Calculated properties

Compound & Case & Theory & Remark & Change from the bulk in the spacing between cation layers 2 and 3 (counted from the surface, mean of both faces) [%] & Change from the bulk in the spacing between cation layers 3 and 4 (counted from the surface, mean of both faces) [%] \\
\hline
unsupported (010) nanosheet comprising 6 cationic layers of orthorhombic Pca21-Hf0.5Zr0.5O2 & polar axis c, Hf and Zr in alternate planes, at -3% biaxial strain, bare & r²SCAN+rVV10 & this method missed its lab check; it may have no barrier to the lower form; only metastable & 0.0 & 0.1 \\